Calculated properties

crystal; symmetry; case; method; remark; result; observed
Cu₂GeS₃ (copper germanium sulfide); Imm2; germanium-site sodium (NaGe), site fraction 1/5; SG4; -; density of states within about 0.4 eV of the Fermi level 0.401 states/eV per atom; -
MoSi2-type OsAl₂; -; (001)-oriented surface, slab thickness = 12.4 Å; WC; -; work function 3.17 eV; -
Ni3InN; Pm-3m; Sc substituting for In, 1 in 8; r2SCAN; -; density of states within about 0.4 eV of the Fermi level 0.418 states/eV per atom; -
ZrGeSSe3; Cmc21; Ta substituting for Zr, 1 in 6; TM; doubtful: the moment doesn't fit the electron count, so bands are partly filled on this k-mesh; "net spin moment of the cell 0.545 μB; largest spin moment on one atom 0.255 μB"; -
Sr₂Pt₃AuSi₄; P4̄m2; neutral silicon-site vacancy (VSi) (site 2 of 3), 40 atoms per supercell, pure elements as reference; r²SCAN+SOC; doubtful: it includes the strain energy of another functional's geometry; formation energy 1.46 eV; -
NbW₃Mo₂; P4/mmm; (101)-oriented surface, slab thickness = 12.0 Å; r2SCAN; -; density of states within about 0.2 eV of the Fermi level 0.601 states/eV per atom; -
ZrB12; Fm-3m; (001) surface, 7.4 Å film; LDA; -; calculated band gap 0.00 eV; bulk ZrB12 (Fm-3m): band gap 0 eV (a metal, no gap)
CoGa₂Al₆; Immm; (001)-oriented surface, slab thickness = 6.2 Å; HSE06; -; density of states within about 0.2 eV of the Fermi level 0.252 states/eV per atom; -
stannite-type Cu₂HgSnTe₄; -; -; HSE06; doubtful; "calculated widest gap near the Fermi level 0.432 eV; calculated gap between filled and empty levels 0.432 eV"; -
MgY₂Sn₉; P4/mmm; neutral interstitial hydrogen (Hᵢ), calculated in a cell of 24 atoms; r2SCAN; -; density of states within about 0.4 eV of the Fermi level 0.442 states/eV per atom; -
TaTi₂Si₃; P2/m; (100)-oriented surface, slab thickness = 11.2 Å; r2SCAN; -; work function 3.45 eV; -
Ca₂Ag₃AlSn₄; P4̄m2; neutral silver-site vacancy (VAg) (5-fold site), calculated in a cell of 30 atoms; r²SCAN+rVV10; -; density of states within about 0.4 eV of the Fermi level 0.256 states/eV per atom; -
CdHg₃SeTe₃; Amm2; neutral selenium self-interstitial (Seᵢ), 32 atoms per supercell, pure elements as reference; PBEsol; -; formation energy 1.10 eV; -
NiSe (nickel selenide); P3̄m1; two-dimensional (2D) nanosheet, 2-layer-thick film; PBEsol+DMFT; -; "largest lasting moment of a d shell in the paramagnet 0.109 μB; largest instantaneous moment of a d shell 1.077 μB; mass enhancement of the quasiparticles 1.341"; -
Ba3FeTa2O9; P-3m1; neutral Fe-on-Ta antisite, 30-atom cell; r²SCAN+rVV10; -; "density of states within about 0.4 eV of the Fermi level 0.032 states/eV per atom; spin polarisation near the Fermi level -0.27 %; net spin moment of the cell 15 μB; largest spin moment on one atom 4.059 μB"; -
CaH₄SeO₆; C2/c; neutral hydrogen-site vacancy (VH) (site 1 of 2), calculated in a cell of 24 atoms; HSE06; -; "calculated widest gap near the Fermi level 3.469 eV; calculated gap between filled and empty levels 3.469 eV; net spin moment of the cell 1 μB"; -
LiCdPSe4; I-4; Mg substituting for Li, 1 in 5; r²SCAN+rVV10+SOC; doubtful: it includes the strain energy of another functional's geometry; substitution energy 0.98 eV; -
KRhSe₂; R3m; (112̄0)-oriented surface, slab thickness = 9.6 Å; HSE06; -; calculated smallest direct gap 1.017 eV; -
KNa₂GaH₆; Fm3̄m; -; r2SCAN; -; electron effective mass 0.37 m_e; -
Y₂ScRh₃; Cmmm; (010)-oriented surface, slab thickness = 14.1 Å; r2SCAN; doubtful; density of states within about 0.2 eV of the Fermi level 0.563 states/eV per atom; -
ordered SnS₀.₂Te₀.₈; R3̄m; (112̄0)-oriented surface, slab thickness = 8.8 Å; r2SCAN; doubtful: it includes the strain energy of another functional's geometry; surface energy 0.19 J/m2; -
CuRhCo₁₂Pd₂; Imm2; -; PET-OMat-S (machine-learned potential); -; "transverse speed of sound in a polycrystal 2.818 km/s; elastic Debye temperature 411.9 K"; -
Hf4ZnInC2; P-6m2; neutral Hf-on-Zn antisite, 32-atom cell; HSE06; -; density of states within about 0.4 eV of the Fermi level 0.302 states/eV per atom; -
ScHfAu₄; C2/m; (010)-oriented surface, slab thickness = 3.5 Å; HSE12s; -; calculated band gap 0.00 eV; -